r2SCAN predicts that tungsten carbide (WC) (space group No. 187) (WC-type structure, in tension along [2-1-13], other stresses relaxed) (remark: not checked against measurements; approximate; only a few wavevectors were tested) has a true stress at the first instability (an elastic one) of 57.3 GPa and an engineering tensile strain at the first instability of 13.2 %.
r2SCAN predicts that ruthenium monosilicide (RuSi) (space group No. 221) (in biaxial tension in (111), equal strains in the plane, free along its normal) (remark: not checked against measurements; approximate; only a few wavevectors were tested) has a true stress at the first instability (by a soft phonon) of 18.6 GPa and an engineering biaxial strain at the first instability of 5.8 %.
r2SCAN gives Al3Ni2 (space group No. 164) (D513 structure, in tension along [2-1-10], other stresses relaxed) (remark: not checked against measurements; approximate; only a few wavevectors were tested) a true stress at the first instability (by a soft phonon) of 25.0 GPa and an engineering tensile strain at the first instability of 15.6 %.
r2SCAN predicts that NaCl (space group Fm-3m) (in shear on (110) along [1-10], other stresses relaxed) (remark: not checked against measurements; approximate; only a few wavevectors were tested) has a true stress at the first instability (by a soft phonon) of 2.68 GPa and an engineering shear strain at the first instability of 14.2 %.
r2SCAN predicts that tantalum trialuminide (TaAl3) (space group No. 139) (D022 structure, under a constant hydrostatic tension of 2 GPa, in shear on (001) along [010], other stresses relaxed, stress and strain counted from the hydrostatic state) (remark: not checked against measurements; approximate; only a few wavevectors were tested) has a true stress at the first instability (by a soft phonon) of 17.1 GPa and an engineering shear strain at the first instability of 20.9 %.
r2SCAN gives barium fluoride (BaF2) (space group No. 225) (fluorite-type structure, in shear on (001) along [110], other stresses relaxed) (remark: not checked against measurements; approximate; only a few wavevectors were tested) a true stress at the first instability (by a soft phonon) of 4.83 GPa and an engineering shear strain at the first instability of 23.3 %.
r2SCAN gives zirconium nitride (ZrN) (space group No. 225) (under a constant hydrostatic pressure of 8 GPa, in tension along [111], other stresses relaxed, stress and strain counted from the hydrostatic state) (remark: not checked against measurements; approximate; only a few wavevectors were tested) a true stress at the first instability (by a soft phonon) of 69.2 GPa and an engineering tensile strain at the first instability of 21.0 %.
r2SCAN predicts that titanium disilicide (TiSi2) (space group No. 70) (C54 structure, axes b < a < c, in hydrostatic tension) (remark: not checked against measurements; approximate; only a few wavevectors were tested) has a true stress at the first instability (an elastic one) of 20.4 GPa and an engineering mean linear strain at the first instability of 8.5 %.